We ran r²SCAN+rVV10 on an unsupported (001) nanosheet comprising 6 cationic layers of t-HfO₂ (P42/nmc) (1 oxygen per 25 Å² of each face exchanged for 2 chlorine apiece, indices for lattice parameters 3.6, 3.6 and 5.2 Å) (remark: not checked against measurements; the film left that phase as it relaxed, and what it became depends on the search) and found that its mean bond length of Cl bound to 1 cation (at the face with the lower vacuum level) is 2.38 Å, its mean Bader charge of Cl bound to 1 cation (at the face with the lower vacuum level) is -0.64 e, its avg. Cl bond length (Cl CN = 2, lower-E_vac side) is 2.59 Å, its average net charge from Bader partitioning for chlorine bonded to 2 cations at the surface with the lower vacuum energy level is -0.66 e, its avg. O bond length (O CN = 3, lower-E_vac side) is 2.11 Å and its average net charge from Bader partitioning for oxygen bonded to 3 cations at the surface with the lower vacuum energy level is -1.27 e.